First-principles data

With HSE06+D3, we obtain for V_S^{0} in CaSnS2 in P2_1/m, #11 a change of the net moment by a vacancy of 0.00 μB.

Calculations on NiMo2O7 in P-3, #147 with r²SCAN+U+rVV10 yield a density of 4.83 g/cm³ and an energy above competing phases of 74 meV/atom.